DFT results

freestanding (001)-oriented HfO2 thin film 8 cation layers thick, cut from the ferroelectric orthorhombic Pca2_1 phase, polarization along c, per 26 Å² cell: 2 H2O on each side, 1 H⁺ removed from the positive side and added to the negative side | HSE06 on r2SCAN+rVV10 geometries (remark: not checked against measurements; rough, as the bare film leaves this phase) | H2O uptake energy per cell with respect to the clean slab (negative values favor uptake): -4.577 eV
a free-standing (001) film of 6 cation layers cut from polar orthorhombic (Pca21) Hf0.5Zr0.5O2, polar axis c, Hf and Zr in alternate planes, with 1 × (F⁻ added on the positive face and O replaced by F on the negative face) per 26 Å² cell | r2SCAN on r2SCAN+rVV10 geometries (remark: not checked against measurements; rough, as the bare film leaves this phase) | energy change ΔE on adding charges to the faces of the bare film by uptake of HF and loss of H2O (per pair, negative when favoured): -1.773 eV
freestanding (001)-oriented ZrO2 thin film 6 cation layers thick, cut from the ferroelectric orthorhombic Pca2_1 phase, polar along c, F⁻ addition (positive face) paired with O-to-F exchange (negative face), 1 of each per cell, in-plane area 27 Å² | PBEsol on r2SCAN+rVV10 geometries (remark: not checked against measurements; rough, as the bare film leaves this phase) | energy change ΔE on adding charges to the faces of the bare film by uptake of HF and loss of H2O (per pair, negative when favoured): -1.994 eV